Computed values

antiparallel bilayer of SnSe2 with its upper layer shifted 5/12 of the cell's long diagonal from AbC CbA stacking, under a vertical pressure of 2 GPa, sites lettered from the bottom, anions in capitals, AbC AcB is at 1/3; r2SCAN+rVV10 (remark: not checked against measurements); relative energy (enthalpy) vs. AbC AcB stacking 22.62 meV per unit cell; interlayer separation measured between the facing planes of atoms 2.871 angstrom; ΔV (top vacuum − bottom vacuum) 27.8 mV
an antiparallel bilayer of PtSe2 midway between AbC AcB and AbC BaC stacking, under a vertical pressure of 8 GPa, sites lettered from the bottom, anions in capitals; rev-vdW-DF2 (remark: not checked against measurements; sensitive to the choice of valence shells); relative energy (enthalpy) vs. AbC AcB stacking 98.26 meV per unit cell; interlayer separation measured between the facing planes of atoms 2.406 angstrom
midpoint configuration between AbC AcB and AbC BaC in antiparallel-stacked bilayer PtS2, under a vertical pressure of 4 GPa, sites lettered from the bottom, anions in capitals; r2SCAN+rVV10 (remark: not checked against measurements); relative energy (enthalpy) vs. AbC AcB stacking 53.94 meV per unit cell; interlayer separation measured between the facing planes of atoms 2.647 angstrom
midpoint configuration between AbC AcB and AbC BaC in antiparallel-stacked bilayer HfS2, under a vertical pressure of 1 GPa, sites lettered from the bottom, anions in capitals; HSE06-D3(BJ) on r2SCAN+rVV10 geometries (remark: not checked against measurements; sensitive to the layer spacing, which this method didn't relax); relative energy (enthalpy) vs. AbC AcB stacking 23.87 meV per unit cell
midpoint configuration between AbC AcB and AbC BaC in antiparallel-stacked bilayer ZrSe2, under a vertical pressure of 2 GPa, sites lettered from the bottom, anions in capitals; optB86b-vdW (remark: not checked against measurements; sensitive to the choice of valence shells); relative energy (enthalpy) vs. AbC AcB stacking 24.88 meV per unit cell; interlayer separation measured between the facing planes of atoms 2.923 angstrom
AbC CbA-stacked bilayer HfSe2 with antiparallel layer orientation, under a vertical pressure of 4 GPa, sites lettered from the bottom, anions in capitals; LDA (remark: not checked against measurements); relative energy (enthalpy) vs. AbC AcB stacking 196.93 meV per unit cell; interlayer separation measured between the facing planes of atoms 3.131 angstrom
an antiparallel bilayer of SnS2 midway between AbC AcB and AbC BaC stacking, under a vertical pressure of 4 GPa, sites lettered from the bottom, anions in capitals; optB86b-vdW (remark: not checked against measurements; sensitive to the choice of valence shells); relative energy (enthalpy) vs. AbC AcB stacking 57.24 meV per unit cell; interlayer separation measured between the facing planes of atoms 2.634 angstrom